silica (SiO2) (P6322, No. 182), +2.25% [11-20]/[1-100] shear strain
functional: PBEsol
E_strain: 1.013 meV atom⁻¹
shear stress τ: 0.969 GPa

MgNaAgSnS4 (I-4, No. 82), +0.8% strain applied along the [001] axis
functional: r2SCAN
E_strain: 0.089 meV atom⁻¹
stress along the uniaxial loading direction (positive for tension): 0.144 GPa

bismuth metasilicate (Bi2SiO5) (Cmc21, No. 36), -3% strain applied along the [100] axis
functional: r²SCAN+D3(BJ)-ATM+SOC
E_strain: 3.688 meV atom⁻¹
stress along the uniaxial loading direction (positive for tension): -2.784 GPa

zinc-blende cadmium sulfide (F-43m, No. 216), +1% (110) biaxial strain
functional: r2SCAN
E_strain: 1.205 meV atom⁻¹
mean biaxial stress (tension positive): 0.896 GPa